Computed values

formula & space group & method & result \\
\hline
Sr8Bi3SbTe2 & C2 & r2SCAN+rVV10 & density 5.62 g cm⁻³; formation energy ΔE$_{cp}$ relative to the most competing phases -8 meV/atom; atomization energy per atom 3.65 eV per atom \\
scandium niobium carbide (ScNbC$_2$) & R-3m & r2SCAN meta-GGA & density 5.71 g cm⁻³; formation energy ΔE$_{cp}$ relative to the most competing phases -39 meV/atom; atomization energy per atom 7.17 eV per atom; density of states at the Fermi level 0.13 per eV per atom \\
Hf$_2$Bi intermetallic & I4/mmm & r2SCAN+rVV10 & density 13.66 g cm⁻³; formation energy ΔE$_{cp}$ relative to the most competing phases 77 meV/atom; atomization energy per atom 5.47 eV per atom; density of states at the Fermi level 0.74 per eV per atom \\
Ta$_2$MoSn intermetallic & P4/nmm & r2SCAN meta-GGA & density 12.62 g cm⁻³; atomization energy per atom 6.19 eV per atom; density of states at the Fermi level 0.568 per eV per atom \\
Na$_{11}$CuSi$_{12}$O$_{12}$N$_{12}$ & P1 & r2SCAN+rVV10 & density 3.08 g cm⁻³; formation energy ΔE$_{cp}$ relative to the most competing phases 35 meV/atom; atomization energy per atom 5.36 eV per atom \\
nickel beryllium phosphide (NiBeP) & F-43m & r2SCAN meta-GGA & density 4.77 g cm⁻³; atomization energy per atom 4.28 eV per atom; density of states at the Fermi level 0.428 per eV per atom \\
Cs$_2$Zr$_9$Ru$_{12}$Al$_5$Sn$_2$ & P-4m2 & DFT (PBEsol) & density 7.54 g cm⁻³; formation energy ΔE$_{cp}$ relative to the most competing phases 87 meV/atom; density of states at the Fermi level 0.59 per eV per atom \\
SrZn15S16 & Pc & r2SCANh & density 4.06 g cm⁻³ \\
lanthanum indium telluride (La$_4$InTe$_3$) & Pm-3m & r2SCAN+rVV10 & density 6.41 g cm⁻³; formation energy ΔE$_{cp}$ relative to the most competing phases -9 meV/atom; atomization energy per atom 4.94 eV per atom; density of states at the Fermi level 0.34 per eV per atom \\
Na4(BH4)3Br & P-42m & r2SCAN+rVV10 & density 1.73 g cm⁻³; formation energy ΔE$_{cp}$ relative to the most competing phases 0 meV/atom; atomization energy per atom 3.18 eV per atom \\
rubidium niobium oxide (Rb$_2$Nb$_5$O$_8$) & P4/mmm & r2SCAN meta-GGA & density 5.86 g cm⁻³; formation energy ΔE$_{cp}$ relative to the most competing phases 70 meV/atom; atomization energy per atom 6.11 eV per atom; density of states at the Fermi level 0.22 per eV per atom \\
Ba$_2$Sr$_3$O(O$_2$)$_4$ & P1 & r2SCAN meta-GGA & density 5.11 g cm⁻³; formation energy ΔE$_{cp}$ relative to the most competing phases 29 meV/atom; atomization energy per atom 4.69 eV per atom \\